DFT results

r2SCAN on HSE06 geometries predicts that Al on Si's site next to Au on Si's site in diamond cubic Si in Fd-3m (charge -1, spin 1/2, about Cs symmetry, nucleus: Si with 3 Si at 2.32 to 2.36 Å and 1 Au at 2.36 Å, 4.11 Å from the atom with the most spin) (remark: rough, as it's sensitive to the k-mesh; the isotropic part lacks core polarization) has a ²⁹Si isotropic hyperfine coupling constant of 25.6 MHz and an anisotropic HF interaction constant b for ²⁹Si (defined by A∥ = a + 2b) of 1.91 MHz.
DD-PBE0 on HSE06 geometries gives the v_C-N_C complex in 4H-CSi (4H polytype, charge 0, spin 1/2, on the hexagonal site of C and the quasi-cubic site of C, about Cs symmetry, nucleus: Si with 2 C at 2.01 Å and 3 Si at 2.37 to 2.63 Å, 2.63 Å from the atom with the most spin) (remark: the isotropic part lacks core polarization) a ²⁹Si isotropic hyperfine coupling constant of 71.3 MHz and an anisotropic HF interaction constant b for ²⁹Si (defined by A∥ = a + 2b) of -8.05 MHz.
HSE06 predicts that interstitial Fe in beta-Si3N4 in P63/m (charge 0, spin 1, about S6 symmetry, nucleus: Si with 4 N at 1.73 to 1.74 Å, 3.46 Å from the atom with the most spin, mean of 6 alike) (remark: the isotropic part lacks core polarization) has a ²⁹Si isotropic hyperfine coupling constant of 3.88 MHz and an anisotropic HF interaction constant b for ²⁹Si (defined by A∥ = a + 2b) of -0.47 MHz.